DFT results

We ran DFT-PBE on Zn4InGaO7 (P63/mmc) (-1.2% biaxial strain in the (0001) plane) and found that its calculated energy band gap is 0.96 eV. Experiment gives Zn4InGaO7 (amorphous) an optical gap of 2.85 eV (298 K, nominal target composition, film Zn content differs, Tauc plot).

We ran vdW-DF on SnSi3O8 (P2/m) (+1.5% uniaxial strain along [001]) and found that its hole effective mass (harmonic mean over directions) is 1.488 m₀.